Formula  Space group  Case  Functional  Result
ThSi2-type YSi₂  No. 141  under uniaxial strain of +3% in the [100] direction  DFT-r2SCAN  DOS near EF (about ±0.2 eV) 0.438 states/eV per atom; ΔE vs. the undeformed cell 3.035 meV/atom; stress along the uniaxial loading direction (positive for tension) 1.051 GPa
Mn₂SnSe₄  No. 65  fixed Mn₂SnS₄ cell  AM05  DOS near EF (about ±0.2 eV) 0.258 states/eV per atom; maximum site-projected spin moment 3.912 Bohr magnetons
Ru7Pd  Im-3m  -  DFT-r2SCAN  DOS near EF (about ±0.2 eV) 1.905 states/eV per atom
CuAl₇  No. 225  -  DFT-HSE06  DOS near EF (about ±0.2 eV) 0.287 states/eV per atom